According to ensemble Monte Carlo (on r2SCAN's valleys corrected by HSE06, with an input set by hand), Zn$_2$GeS$_4$ [No. 82] (bands: hse06, direction: fastest, kelvin: 300, field: 100, length: 50, height: 0.01) (remark: with an input chosen by hand) has a MC-simulated electron mobility μ$_n$ along the applied field of 150 cm²/(V s).
At the ensemble Monte Carlo (on r2SCAN's valleys corrected by HSE06) level, Be1 Hg1 Te2 [I4̄2d] (bands: hse06, direction: fastest, kelvin: 300, field: 100, length: 50) shows a MC-simulated electron mobility μ$_n$ along the applied field of 640 cm²/(V s).